Calculated properties

formula	space group	functional	result
GaAu$_3$Mg	Pmmn	DFT (r2SCAN)	average partial charge on magnesium by Bader partitioning 1.63 e; average partial charge on gold by Bader partitioning -0.77 e; average partial charge on gallium by Bader partitioning 0.67 e
Ga$_5$MnSc$_6$	Immm	DFT (r2SCAN)	elastic shear modulus 33.9 GPa; Young's modulus E 89.0 GPa; Poisson's ratio 0.31; mass per unit volume 4.97 g cm⁻³; bulk modulus 79.7 GPa; universal anisotropic index 5.4
Mg$_2$Ca$_2$GeSi	P4mm	DFT (r2SCAN)	band-gap shift per unit pressure -27.3 meV/GPa; theoretical V(dE_g/dV) 1.39 eV; theoretical dE_g^dir/d ln V 0.92 eV; bulk modulus 50.9 GPa
UFrCl$_5$	C2/m	r2SCAN+U	abs(m$_{spin}$) on U (SOC) 1.77 μ_B